Task: estimate the HSE06 result for Mg2CoBr6 in P-31m.
Answer: computed energy gap 3.69 eV